Q: What does PBEsol give for o-Hf₀.₅Zr₀.₅O₂ (Pca2₁, polar) with 3.12% of O sites vacant and uncompensated (single-domain (111) epitaxial film at -2% in-plane biaxial strain, single Hf₁₆Zr₁₆O₆₂ SQS, 1 ∥ long axis, 3 ∥ polarization defined relative to the fluorite phase) (remark: not checked against measurements)?
A: The elastic constant C11 is 409 GPa, the elastic constant C22 is 382 GPa, the elastic constant C33 is 330 GPa, the elastic constant C23 is 128 GPa, the elastic constant C13 is 131 GPa and the elastic constant C12 is 178 GPa.

Task: estimate the HSE06 result for N on O's site in amorphous In-Ga-Zn oxide (In:Ga:Zn = 2:1:3) (at an O site originally bonded to Ga at 1.86 Å, Zn at 1.99 Å, Zn at 2.07 Å, In at 2.24 Å) (remark: a learned potential made the glass; not checked against measurements, and a related check on crystals missed; one site in one model).
Answer: E(+1/-1) - E_VBM 1.03 eV

Task: estimate the LAK on r²SCAN geometries result for an O atom (bonded to 2 In, 1 Ga and 1 Zn; 3.32 Å from the defect) at an O vacancy holding one H (charge -1; as H on metal; the missing O was bonded to 1 In, 1 Ga and 1 Zn; nearest metals In at 1.5 Å, Ga at 1.6 Å, Ga at 2.6 Å, Ga at 3.5 Å and Ga at 3.6 Å) in amorphous InGaZnO₄ (remark: such values missed their lab check; a learned potential made the glass; the structure isn't a minimum in HSE06; metals trap two of the electrons, and in HSE06 such forms are almost never as stable as charge +1).
Answer: ¹⁷O NMR quadrupolar coupling parameter C_Q 1.10 MHz

Q: What does optB88-vdW//rev-vdW-DF2 give for Al(CH₃)₂Br_ads on molybdenum (111) (remark: the same calculation in rev-vdW-DF2 missed its lab check)?
A: The adsorption energy (negative values indicate binding) is -3.23 eV and the formation energy taking Al(s), HBr(g), CH₄(g) and H₂(g) as the reference states is -3.29 eV.

Task: estimate the rev-vdW-DF2//r²SCAN+rVV10 result for the reaction SiH2I2 → SiHI2* + H* at a full inhibitor layer of aniline (bound by aniline → C6H6N* + ½ H2; 5.4 per nm²), less one molecule per cell, on clean Cu(111) (supercell area of 1.48 nm²) (remark: not checked against measurements).
Answer: reaction energy from the separated reactants to the adsorbed products -0.13 eV

Task: estimate the PBEsol result for polar orthorhombic (Pca21) Hf0.5Zr0.5O2 with Sc on 6.25% of the cation sites, compensating vacancies on 1.56% of the O sites and uncompensated vacancies on 3.12% of the O sites (stress-free, one quasi-random Hf15Zr15Sc2O61 cell, uniform polarization reversal with oxygen crossing the cation planes, through Pbcm) (remark: the same calculation in r2SCAN+rVV10 missed its lab check; real films switch at far lower fields).
Answer: forward-switching intrinsic Ec, from the steepest gradient of the energy–polarization path 15.7 MV/cm and intrinsic coercive field from max. dE/dP along the path, backward switching 15.1 MV/cm

Task: estimate the r²SCAN with semicore states result for an O atom (bonded to 3 In and 1 Ga at 1.87 to 2.20 Å) in amorphous mixed oxide of indium, gallium and zinc in the atomic proportions 3:1:1 (quenched sample no. 2, free of defects) (remark: such values missed their lab check; a learned potential made the glass).
Answer: ¹⁷O NMR quadrupolar coupling parameter C_Q 2.54 MHz

Q: What does HSE06 on r²SCAN+rVV10 geometries give for o-ZrO₂ (Pca2₁, polar) with 1.56% of O sites vacant and uncompensated (stress-free Zr₃₂O₆₃ supercell, uniform polarization switching with interchange of the polar and nonpolar layers) (remark: not checked against measurements)?
A: The ΔEsw (switching barrier) is 39.7 meV per formula unit.